DFT results

LAK on r2SCAN geometries run on low-density a-InGaZnO4 (ρ = 5.53 g/cm³), In atom (bonded to 5 O; 3.81 Å from the defect) at interstitial H (charge -1; as H on metal; nearest metals In at 2.0 Å, In at 2.0 Å, Zn at 2.4 Å, Zn at 2.9 Å and In at 3.1 Å) (remark: such values missed their lab check, which had only other elements; a learned potential made the glass; usually not the lowest form at this charge) finished: ¹¹⁵In quadrupolar coupling constant C_Q = 193 MHz